Calculated properties

r2SCAN-D4/SMD//B3LYP-D4 with no outer waters gives the aqueous conversion of [Sc(C5H7O2)(H2O)5]²⁺ (capped trigonal prismatic, singlet, ligand bound by 2 carbonyl O) to [Sc(C5H7O2)(H2O)6]²⁺ (square antiprismatic, singlet, ligand bound by 2 carbonyl O) (balanced by liquid water; ligand, in any protonation state: acetylacetonate) (remark: not checked against measurements) a standard ΔG at 25 °C of 8.8 kJ/mol. rev-vdW-DF2 with HSE06 band edges gives B incorporated on the In sublattice (BIn) in zinc blende indium phosphide (F-43m) (with the pure elements as reservoirs) (remark: not checked against measurements) a ΔHf (EF = E_VBM + Eg/2) of 1.13 eV and a favoured charge state with the Fermi energy at the middle of the band gap of 0.00 e.